Simulation summary

| formula | space group | functional | remark | calculated electronic band gap [eV] | experiment |
|---|---|---|---|---|---|
| SrCdSnSe4 | Ama2 | r2SCAN+rVV10 | - | 2.05 | SrCdSnSe4 (orthorhombic): band gap 1.54 eV |
| Pr3TiSb5 | P6_3/mcm | HSE06 | 4f levels left out | 0.00 | - |
| HgSnS3 | P2_1/m | r2SCAN+rVV10 | - | 0.74 | - |
| Ho3CoO6 | R-3 | r2SCAN | 4f levels left out | 2.14 | - |